Simulation summary

We ran r²SCAN+rVV10 on TaNiAl (#74) (constrained to the TaAgAl lattice) and found that its electronic DOS in a window of about ±0.2 eV centered on the Fermi energy is 1.029 states/eV per atom.

We ran SCAN on InGa3BSb5 (R3m) and found that its electronic DOS in a window of about ±0.2 eV centered on the Fermi energy is 0.061 states/eV per atom.

We ran HSE06 on LuTi$_{2}$Ga$_{4}$ (#139) (uniaxial strain ∥ [001]: +3.6%) and found that its electronic DOS in a window of about ±0.2 eV centered on the Fermi energy is 0.531 states/eV per atom.

When La$_{3}$CuN$_{3}$ (#123) is calculated with r2SCAN, the electronic DOS in a window of about ±0.2 eV centered on the Fermi energy is 0.203 states/eV per atom.

We ran WC on TiCu$_{3}$ (#59) (uniaxial strain ∥ [010]: -3%) and found that its electronic DOS in a window of about ±0.2 eV centered on the Fermi energy is 0.675 states/eV per atom.

When LaMo2Si2C (P4/mmm) (+0.8% uniaxial strain along [110]) is calculated with PBEsol, the electronic DOS in a window of about ±0.2 eV centered on the Fermi energy is 0.479 states/eV per atom, the strain energy per atom is 0.817 meV/atom and the σ (uniaxial, tension positive) is 2.007 GPa.

We ran optB86b-vdW on ZnMn₂Y (R3m) and found that its electronic DOS in a window of about ±0.2 eV centered on the Fermi energy is 0.803 states/eV per atom, its average electron speed at the Fermi level is 2.479 10⁵ m/s and its largest local magnetic moment (spin contribution) is 0.005 μ_B.

We ran r2SCAN on HfTiCSb (#186) and found that its electronic DOS in a window of about ±0.2 eV centered on the Fermi energy is 0.555 states/eV per atom.

When LaYRu2Co2B4 (C222) is calculated with rev-vdW-DF2, the electronic DOS in a window of about ±0.2 eV centered on the Fermi energy is 0.294 states/eV per atom.

We ran MS2 on CaAg5 (F-43m) and found that its electronic DOS in a window of about ±0.2 eV centered on the Fermi energy is 0.416 states/eV per atom.

We ran PBEsol on HfTiMoCu (#99) and found that its electronic DOS in a window of about ±0.2 eV centered on the Fermi energy is 0.891 states/eV per atom, its average electron speed at the Fermi level is 3.541 10⁵ m/s, its isotropic shear modulus μ (Hill approximation) is 52.09 GPa, its E$_{VRH}$ is 140.3 GPa, its elastic tensor component C$_{11}$ is 237.5 GPa and its elastic tensor component C$_{12}$ is 131.6 GPa.

Measurements on unstrained Fe3Al (D03, Fm-3m) find an ordered moment of 1.46 μB (for Fe, Fe1 site). When D03 Fe$_{3}$Al ((001) in-plane biaxial strain of +1%) is calculated with TASK, the electronic DOS in a window of about ±0.2 eV centered on the Fermi energy is 0.670 states/eV per atom, the average electron speed at the Fermi level is 3.938 10⁵ m/s, the DOS spin polarization near E$_{F}$ is -57.52 % and the largest local magnetic moment (spin contribution) is 2.696 μ_B.